[r²SCAN] LiAlO2 (I-42d): density = 2.72 g/cm³, energy above competing phases = 30 meV/atom, cohesive energy = 5.65 eV/atom; vs experimental value: LiAlO2 (γ, P41212): density = 2.55 g/cm³
[r²SCAN] PdSi9 (palladium silicide) (P-3m1): formation energy = -0.08 eV per atom
[band alignment (HSE06, as a correction to r2SCAN+rVV10)] CsCuWS4 (cesium copper tungsten sulfide) (I-4), (100)-oriented surface, against: water: margin for making hydrogen at pH 7 by HSE06 = 0.49 eV, margin for making oxygen at pH 7 by HSE06 = 0.94 eV, limiting margin for splitting neutral water by HSE06 at the most stable face = 0.49 eV
[r²SCAN] Hf-Sn compound Hf2Sn (P6_3/mmc), (0001)-oriented surface: surface energy = 1.66 J/m²
[r²SCAN] CeGd3O6 (cerium gadolinium oxide) (Ia-3) (remark: the magnetic order is undecided): magnetic moment = 0.10 μB per atom
[r²SCAN] cubic cuprous selenide(331) surface (Fm-3m) (remark: perhaps lowered by a distortion): surface energy = 0.11 J/m²
[r²SCAN] La2SnF8 (R-3m): volume = 14.6 Å³ per atom
[r²SCAN] scandium tantalate (I4_1md): density = 6.76 g/cm³, energy above competing phases = 28 meV/atom, cohesive energy = 7.34 eV/atom